Computed values

At the G0W0 with the Bethe-Salpeter equation (from r²SCAN) level, LaGaGeO5 (Pbam) shows a G0W0-BSE energy of the first direct exciton of 5.49 eV and a calculated exciton binding energy Eb accounted for in the optical band gap of 0.28 eV.
According to G0W0 with the Bethe-Salpeter equation (from r²SCAN), MgHgS2 (R-3m) has a G0W0-BSE energy of the first direct exciton of 3.28 eV and a calculated exciton binding energy Eb accounted for in the optical band gap of 0.35 eV.
At the G0W0 with the Bethe-Salpeter equation (from r²SCAN) level, LaGaN2 (P3_121) shows a G0W0-BSE energy of the first direct exciton of 3.87 eV and a calculated exciton binding energy Eb accounted for in the optical band gap of 0.21 eV.
At the G0W0 with the Wannier-Mott model (from r²SCAN) level, GeSiB5 (C2) (remark: with the binding by the Wannier-Mott model) shows a G0W0-BSE energy of the first direct exciton of 2.71 eV.